Computed values

At the DFT-HSE06 level, interstitial C near the interface of Al2O3 on 4H-SiC(0001) (3.1 Å into the amorphous Al2O3 from interface 1, the Si face, (0001), of 4H-SiC against Al2O3, bonded to 1 Al + 2 O at charge +2, bonded to 4 Al at charge -4) (remark: one site in one model; the defect moves or rebonds away from this site; its depth differs with its charge; this method missed its lab check) shows a Fermi contact term of the C-13 hyperfine interaction on the highest-spin-density atom, charge state -3 of 50.4 MHz.

According to DFT-HSE06, Si-site Al near the boundary between SiO2 and polar-face 4H-SiC (3-C, 1-O bonded site 0.6 Å into 4H-SiC from interface 1, Si face (0001) against SiO2) (remark: one site in one model; this method missed its lab check) has a Fermi contact term of the C-13 hyperfine interaction on the highest-spin-density atom, charge state 0 of 28.2 MHz.